Calculated properties

hexagonal aluminum nitride (space group P6$_{3}$mc, No. 186), V_Al at the c-screw threading dislocation along [0001], pure screw, b = [0001] along its own line, minimum-energy core found, single defect in a cell 10.0 Å long along the line; HSE06 on r²SCAN geometries (remark: not checked against measurements); most stable charge state at the dislocation core with the Fermi level at mid-gap 1 e; ground-state charge of the defect in bulk material away from the dislocation, E$_{F}$ at the middle of the band gap -2 e; +1/-1 charge-state transition energy at the dislocation core, referenced to the bulk valence band edge 2.98 eV; ε(+1/0) − E$_{VBM}$ in the bulk 1.02 eV; ε(0/-1) − E$_{VBM}$ in the bulk 2.05 eV; ε(-1/-2) − E$_{VBM}$ in the bulk 2.35 eV